{"formula": "Sc3HfAl8", "sg": "Cm, monoclinic", "case": "neutral scandium vacancy (V_Sc) (next to 12 Al, 1 Hf and 3 Sc), 36-atom supercell", "xc": "BLYP", "DOS near EF (about ±0.4 eV) [states/eV per atom]": 0.519}
{"formula": "ordered Mg0.4Cd0.6S0.6Te0.4 (11-20) surface", "sg": "R3m, rhombohedral", "case": "6.4 Å thick layer", "xc": "sX-LDA", "remark": "doubtful: it includes the strain energy of another functional's geometry", "γ_surf [J m⁻²]": 0.4}